aqueous-phase scission of the germanium–oxygen bond in GeF₃-OGe(OH)₃ (a molecular model for GeO₂) by HF, 3 further explicit waters, etchant at 1 mol/L, associative path by LC-ωPBE-D3(BJ)/SMD//B3LYP-D4 (remark: this method missed its lab check; in ωB97M-V/SMD it lies below a neighboring minimum, so is no barrier from that side) → free energy of the H-transfer transition state TS3 relative to the isolated reactants at 25 °C -46.6 kJ/mol, TS4 Gibbs energy ΔG referenced to the separate reactants at 25 °C (transfer of hydrogen) -39.9 kJ/mol